First-principles data

## hexagonal Cu10Sn3 in P6_3/m, No. 176, Mn on the Cu site (Mn_Cu) (site 1 of 4), 1 in 20
LDA results
ΔE_sub: 1.04 eV

## SnPtS4 in C2/m
r²SCAN+rVV10 results
strong-absorption edge at α = 10 × 10⁴ cm⁻¹: 1.885 eV
optical reflectivity at a wavelength of 589 nm: 38.54 %
index of refraction at 589 nm: 4.020
extinction coefficient at 589 nm: 0.982
index of refraction at 193 nm: 2.266
extinction coefficient at 193 nm: 1.645